DFT results

Task: estimate the r2SCAN result for half-Heusler ZrNiGe (space group F-43m).
Answer: calculated band gap 0.81 eV

Q: What does a learned potential, harmonic, on a structure that the potential relaxed and DFT didn't give for GdWH9 (space group P-6m2) (element: H)?
A: The lowest optical phonon at Γ (negative if imaginary) by a learned potential is -295 cm⁻¹, the highest phonon at Γ without the LO shift by a learned potential is 2219 cm⁻¹, the lowest phonon among the waves that double the cell (negative if imaginary) by a learned potential is -283 cm⁻¹, the most imaginary phonon (negative, or 0 if there is none) by a learned potential is -295 cm⁻¹ and the top of the phonon spectrum by a learned potential is 2219 cm⁻¹.

Task: estimate the rev-vdW-DF2 result for BiSbF6 (space group Pmn21).
Answer: density 6.36 g/cm³ and energy above competing phases 20 meV/atom

Task: estimate the r2SCAN result for fluorite-type AuGa2.
Answer: energy of formation -0.23 eV per atom

Task: estimate the HSE06 result for CuBO2 (space group Cc).
Answer: volume 12.8 Å³ per atom

Task: estimate the r2SCAN result for cubic V6FeIr (space group Pm-3, cubic).
Answer: energy of formation -0.32 eV per atom

Q: What does r2SCAN with independent particles and r2SCAN's gap, at long wavelengths give for tetragonal LiB3 (space group I-4m2, tetragonal)?
A: The long-wave birefringence by independent particles is 0.240 and the long-wave refractive index by independent particles is 3.04.

Q: What does r2SCAN+rVV10 give for tetragonal Ba2OTe (space group P4/nmm, tetragonal)?
A: The calculated Kane energy of the transition across the least direct gap is 0.00 eV.

Task: estimate the HSE06 result for hexagonal LiCaP (space group P6_3/mmc, hexagonal).
Answer: calculated band gap 1.87 eV

Task: estimate the LDA result for cubic Sc2TcIn (space group Fm-3m, cubic).
Answer: density 6.97 g/cm³ and states at Fermi level 0.49 per eV per atom

Task: estimate the r2SCAN result for rhombohedral BaTeO3 (barium tellurite) (space group R3m, rhombohedral).
Answer: density 5.98 g/cm³, energy above competing phases 110 meV/atom and cohesive energy 4.55 eV/atom

Q: What does r2SCAN give for cubic BeSe (beryllium selenide) (space group Fm-3m, cubic)?
A: The net moment is 0.00 μB per atom.

Q: What does HSE06+D3 give for Ca3AsI3 perovskite?
A: The net moment is 0.00 μB per atom.

Task: estimate the HSE06 result for trigonal SrGa4As4 (space group P-3m1, trigonal).
Answer: volume 23.9 Å³ per atom

Q: What does Boltzmann equation in r2SCAN give for cubic Cd4B6O13 (space group I-43m, cubic) (temperature: 300)?
A: The mean width of the phonons, as a share of their frequency, at 300 K by the Boltzmann equation in r2SCAN is 1.3 %.

Experiment gives NbN (phase not stated) a resistivity of 58 μΩ cm.
Q: What does PBEsol give for WC-type niobium(III) nitride (space group P-6m2, hexagonal)?
A: The resistivity at 300 K is 30.2 μΩ cm.

Q: What does r2SCAN give for orthorhombic Tl2SeS2 (space group Imm2, orthorhombic)?
A: The net moment is 0.00 μB per atom.

Q: What does PBE give for tetragonal yttrium dicarbide?
A: The net moment is 0.00 μB per atom.

In the lab, Hf2S (P63/mmc) shows a density of 11 g/cm³ (x-ray).
Task: estimate the r2SCAN result for hexagonal Hf2S (dihafnium sulfide) (space group P6_3/mmc, hexagonal).
Answer: density 11.26 g/cm³, energy above competing phases 119 meV/atom, cohesive energy 6.28 eV/atom and states at Fermi level 0.80 per eV per atom

Task: estimate the HSE06 result for tetragonal PbCu2HgS4 (space group I-42m, tetragonal).
Answer: calculated band gap 0.00 eV

Q: What does r2SCAN give for hexagonal ScSnH (space group P-6m2, hexagonal)?
A: The volume is 16.3 Å³ per atom.

Task: estimate the HSE06 result for cubic magnesium fluorozirconate.
Answer: calculated least direct gap 9.15 eV

Q: What does r2SCAN give for cubic NbCuZn6 (space group Fm-3m, cubic)?
A: The density is 7.84 g/cm³, the energy above competing phases is 113 meV/atom, the cohesive energy is 2.43 eV/atom and the states at Fermi level is 0.40 per eV per atom.

Task: estimate the r2SCAN result for tetragonal YPt2Al2 (space group I4/mmm, tetragonal).
Answer: share of sunlight that a flat surface absorbs 30 %, plasmonic quality −ε1/ε2 at 633 nm 1.13, reflectance at 633 nm 72 % and transmittance of daylight through a film 10 nm thick 41 %